Computed values

scalar-relativistic r²SCAN gives an isolated pair of neutral Cl and Xe atoms (lowest electronic state found, positive if the Xe end is positive) an electric dipole moment μ(r = 0.25 Å) of 2.83 D, an electric dipole moment μ(r = 0.3 Å) of 1.34 D, an electric dipole moment μ(r = 0.35 Å) of 1.79 D, an electric dipole moment μ(r = 0.4 Å) of -4.25 D, an electric dipole moment μ(r = 0.45 Å) of -4.31 D and an electric dipole moment μ(r = 0.5 Å) of -3.70 D.
r2SCAN predicts that tin solute at the Σ7 CSL symmetric tilt boundary (321)[1̄11] in fcc gold (one segregated atom for every 0.95 nm² of boundary) (remark: not checked against measurements) has a solute energy at the most stable free-surface site on either side of the fracture, relative to substitutional solution in bulk Au (negative = segregates) of -1.11 eV.
r²SCAN+rVV10 gives pseudomorphic Re on monolayer MoS2 (1 monolayer) a work function of 5.12 eV, a min. distance, first deposited layer to substrate sulfur atoms of 2.29 Å, a q_Bader per atom (first layer) of 0.41 e, an abs(μ_spin) per atom (Hirshfeld, top layer) of 0.00 μ_B and a surface-layer d-band centre with respect to the Fermi level of -1.12 eV.
LDA on rescaled PBEsol geometries predicts that the step along [-111] on the (211) surface of Mo in Im3̄m, #229 (vicinal model: unreconstructed (734), single-height steps, terrace width = 15.5 Å) (remark: such dipoles came out smaller than the few measured ones) has an electric dipole moment of one repeat length of step (positive for work function change ΔΦ < 0) of -0.045 D.
r²SCAN+rVV10 gives polar orthorhombic (Pca21) HfO2 with Ca on 3.12% of the cation sites and compensating vacancies on 1.56% of the O sites ((001) film at +2% biaxial strain, one quasi-random Hf31CaO63 cell, lowest unconstrained path found for polarization reversal in 32 formula units) a transition-state volume per cation of 34.38 Å³ and a computed bandgap energy (at the transition state) of 4.21 eV.
r²SCAN+rVV10//rev-vdW-DF2 predicts that the decomposition of SiCH₃* into CH₃* and Si* over Ni/Si-terminated NiSi(111) (remark: the same calculation in rev-vdW-DF2 missed its lab check) has a barrier height from the adsorbed reactant to the transition state of 1.14 eV.
r2SCAN gives an In atom (bonded to 4 O; 3.08 Å from the defect) at an O vacancy holding one H (charge -1; as H on metal; the missing O was bonded to 3 In and 1 Ga; nearest metals In at 2.1 Å, Ga at 2.2 Å, In at 2.5 Å, In at 2.7 Å and In at 3.7 Å) in amorphous InGaO_x (In/Ga = 3/1) (remark: not checked against measurements; a learned potential made the glass; it may ionize in a larger cell; metals trap two of the electrons, and in HSE06 such forms are almost never as stable as charge +1; without the cell's charged background, about 0.2 eV higher per unit of positive charge; with the core hole its sign may differ) an initial-state In 1s core-level binding energy shift relative to the In average in the defect-free film of 0.41 eV and an In 1s BE shift (initial state only, same atom, defective minus pristine) of -0.01 eV.
PBE0-D3(BJ)//ωB97X-D3(BJ) predicts that the gas-phase dissociative ionization e⁻ + SiF4(PMe3) → SiF3(PMe3) + F⁺ + 2 e⁻ (remark: not checked against measurements) has a thermodynamic threshold (T = 0 K) of 23.72 eV.